Calculated properties

| Formula | Symmetry | Case | Method | Calculated VBM–CBM gap [eV] |
|---|---|---|---|---|
| Pd3Ni3GeSi5 | P4mm | - | DFT (r2SCAN) | 0.00 |
| ZnGa2S2TeSe | P1 | +1.6% uniaxial strain along [001] | RS-DDH | 2.42 |